Simulation summary

compound & symmetry & system & functional & remark & magnetization M [μB/atom] & expt. \\
\hline
Sc$_2$MnAuC & No. 123 & at 4 GPa & HSE03 & not the ground state & 0.7 & - \\
CsCl-type CoSi & - & -1.5% biaxial strain in the (001) plane & r²SCAN+SOC & - & 0.4 & - \\
Co$_2$Si & No. 225 & on the lattice of Ir2Si & PBEsol & - & 0.4 & - \\
BiFeO$_3$ & No. 167 & - & BEEF-vdW & - & 0.8 & BiFeO3 (perovskite): saturation moment per atom 0.01 μB (in a saturating field, 5 K, weak ferromagnetism of canted antiferromagnet, epitaxial film, SQUID magnetometry) \\
CuMnAs & P4/nmm & -1% biaxial strain in the (001) plane & BLYP & not the ground state & 0.9 & - \\
anti-ThCr2Si2-type Er2BiO2 & I4/mmm & - & PBEsol+SOC & - & 1.1 & - \\
CrCuTe$_4$ & No. 10 & +1.5% biaxial strain in the (100) plane & r²SCAN & - & 0.5 & - \\
BaMoF$_6$ & No. 148 & - & optB88-vdW & - & 0.2 & - \\
PtNi3 & R-3m & +4.5% shear strain between [1-100] and [0001] & r²SCAN & - & 0.7 & unstrained Ni0.75Pt0.25 (alloy): saturation moment per atom 0.44 μB \\
K$_2$InCoO$_4$ & No. 8 & - & PBEsol & - & 0.0 & - \\
ScNiAs & F-43m & on the lattice of ScPdAs & EV93 & - & 0.0 & - \\
HfCuNiAl & No. 216 & on the lattice of HfPdNiAl & r²SCAN & - & 0.0 & - \\
NbFeCoSi & No. 216 & - & vdW-DF-cx & - & 0.5 & - \\
MnFe2Al3 & P4/mmm & at 12 GPa & PBEsol+SOC & - & 0.5 & - \\
Ag2FeSiS4 & Fmm2 & - & TM & - & 0.0 & - \\
CuFeSe$_2$ & No. 115 & on the lattice of MnFeSe2 & r²SCAN+rVV10 & - & 1.0 & - \\
V$_2$CrS$_6$ & No. 162 & - & LDA & - & 0.2 & - \\
TiCd2 & P6/mmm & - & PBEsol & - & 0.1 & - \\
Cd4MnSe2Te3 & Imm2 & - & HISS & not the ground state & 0.5 & - \\
BaSr$_5$Ni$_2$O$_8$ & No. 5 & - & HSE06 & - & 0.2 & - \\
Fe$_6$SnGe & No. 123 & - & PBEsol & - & 1.6 & - \\
SrMn$_2$Sn$_2$ & No. 139 & - & PBEsol & - & 0.0 & - \\
Fe$_6$ZnGe & No. 123 & +1.6% biaxial strain in the (001) plane & LDA & - & 1.7 & - \\
RuCoAl & No. 63 & +1.6% biaxial strain in the (001) plane & HSE06 & - & 1.0 & - \\